AgTi3 (space group Pm-3m), biaxial ε_∥ = -2%, (001) plane | DFT-PBEsol | computed band gap: 0.0 eV
Cr3TiN2 (space group Imm2), lattice parameters set to TiMo3N2 values | DFT-r2SCAN (remark: doubtful) | computed band gap: 0.0 eV